[PET-OMat-S (machine-learned potential)] SrSnS₂ (P2₁/m): G_Hill = 21.94 GPa, VRH Young's modulus = 55.82 GPa, Poisson's ratio (Voigt–Reuss–Hill average) = 0.272, polycrystalline longitudinal elastic wave velocity vl = 4.105 km s⁻¹, polycrystalline transverse sound velocity = 2.297 km s⁻¹, Debye temperature derived from elastic moduli = 253.8 K
[MACE-MPA-0 (machine-learned potential)] ScBiGa₄Al₂N₈ (Pm): G_Hill = 60.97 GPa, VRH Young's modulus = 159.3 GPa, highest zone-center phonon frequency of the computed cell = 623.9 1/cm, mixing energy relative to BiGa₂AlN₄ and ScGa₂AlN₄ in the Ama2 structure = -0.975 meV atom⁻¹, Poisson's ratio (Voigt–Reuss–Hill average) = 0.307, polycrystalline longitudinal elastic wave velocity vl = 6.171 km s⁻¹
[HSE06+D3] TaCl3Br (C2/m): G_Hill = 6.54 GPa, VRH Young's modulus = 16.79 GPa, Poisson's ratio (Voigt–Reuss–Hill average) = 0.283
[SevenNet-l3i5 (machine-learned potential)] Y₄Mn₃Re₃Ni₂Si₈ (I-42m): G_Hill = 52.66 GPa, VRH Young's modulus = 140.0 GPa, highest zone-center phonon frequency of the computed cell = 405.3 1/cm, mixing energy relative to Y₂Mn₃NiSi₄ and Y₂Re₃NiSi₄ in the P-4m2 structure = 4.805 meV atom⁻¹, Poisson's ratio (Voigt–Reuss–Hill average) = 0.329, polycrystalline longitudinal elastic wave velocity vl = 5.343 km s⁻¹
[SevenNet-0 (machine-learned potential)] Nb₅MoPt₂ (P-4m2): G_Hill = 44.96 GPa, VRH Young's modulus = 125.9 GPa, highest zone-center phonon frequency of the computed cell = 217.0 1/cm, mixing energy relative to Mo₃Pt and Nb₃Pt in the Pm-3n structure = -32.80 meV atom⁻¹, Poisson's ratio (Voigt–Reuss–Hill average) = 0.400, polycrystalline longitudinal elastic wave velocity vl = 4.865 km s⁻¹
[PET-OMat-S (machine-learned potential)] NiPtAl (Pnma): G_Hill = 63.44 GPa, VRH Young's modulus = 170.8 GPa, highest zone-center phonon frequency of the computed cell = 334.2 1/cm, mixing energy relative to Ni₂Al and Pt₂Al in the Pnma structure = -46.08 meV atom⁻¹, Poisson's ratio (Voigt–Reuss–Hill average) = 0.346, polycrystalline longitudinal elastic wave velocity vl = 4.807 km s⁻¹
[HSE06] AgBC₄N₄ (P-43m): G_Hill = 4.41 GPa, VRH Young's modulus = 12.66 GPa, elastic stiffness constant C11 = 35.81 GPa, elastic stiffness constant C12 = 31.16 GPa, elastic stiffness constant C44 = 6.76 GPa, Poisson's ratio (Voigt–Reuss–Hill average) = 0.435
[MACE-MPA-0 (machine-learned potential)] BiYO3 (Pna21): G_Hill = 41.91 GPa, VRH Young's modulus = 107.6 GPa, highest zone-center phonon frequency of the computed cell = 542.9 1/cm, Poisson's ratio (Voigt–Reuss–Hill average) = 0.284, polycrystalline longitudinal elastic wave velocity vl = 4.388 km s⁻¹, polycrystalline transverse sound velocity = 2.412 km s⁻¹